Task: estimate the RPBE on r2SCAN geometries result for Al in solid solution in Pd2Si [P-62m, No. 189] (rich limits from the elemental reference phases or the onset of spontaneous vacancy formation, neglecting secondary compound phases) (remark: the same calculation in r2SCAN missed its lab check).
Answer: Q (V_Pd mechanism, equilibrium, Pd-rich, from the most stable site) 5.13 eV and Q (V_Pd mechanism, equilibrium, Si-rich, from the most stable site) 1.43 eV